Computed values

Q: What does r2SCAN give for MnPdAs [Pnma]?
A: The Mn 3d orbital occupancy per atom is 5.5, the manganese 3d band centre (filled states only, Fermi level at zero) is -3.56 eV, the Pd 4d orbital occupancy per atom is 9.2, the palladium 4d band centre (filled states only, Fermi level at zero) is -3.66 eV, the As 4s orbital occupancy per atom is 1.7 and the arsenic 4s band centre (filled states only, Fermi level at zero) is -12.01 eV.

Task: estimate the r2SCAN+rVV10 result for Cs2RbTl3Cl6 [C2/m].
Answer: Cs 5p orbital occupancy per atom 6.0, centroid of the occupied Cs 5p PDOS (E_VBM = 0) -6.74 eV, Rb 4p orbital occupancy per atom 6.0, centroid of the occupied Rb 4p PDOS (E_VBM = 0) -9.23 eV, Tl 6s orbital occupancy per atom 1.9 and centroid of the occupied Tl 6s PDOS (E_VBM = 0) -2.99 eV

Q: What does r2SCAN+rVV10 give for AlTe2 [C2/m]?
A: The Al 3p orbital occupancy per atom is 1.9, the Te 5s orbital occupancy per atom is 1.8, the centroid of the occupied Te 5s PDOS (E_VBM = 0) is -11.19 eV, the Te 5p orbital occupancy per atom is 4.3 and the centroid of the occupied Te 5p PDOS (E_VBM = 0) is -2.88 eV.

Q: What does r2SCAN give for Sr8Pd3In4N5 [Immm]?
A: The Pd 4d orbital occupancy per atom is 9.0, the palladium 4d band centre (filled states only, Fermi level at zero) is -2.84 eV, the In 5s orbital occupancy per atom is 1.4, the indium 5s band centre (filled states only, Fermi level at zero) is -4.78 eV, the In 5p orbital occupancy per atom is 2.1 and the indium 5p band centre (filled states only, Fermi level at zero) is -2.32 eV.